First-principles data

Within PBEsol ΔSCF on r²SCAN+rVV10 geometries, an In atom (bonded to 3 N, and to 2 O of the surface) of intact adsorbed In(NMe2)3 on bare, unpassivated amorphous InGaZnO4 (areal coverage of 0.86 per square nanometer) (remark: its lab check passed, but had no case like this; one small patch, and a learned potential made the glass) is found to have a core-level In 3d5/2 binding-energy shift (relative to the substrate's own line) of 0.31 eV.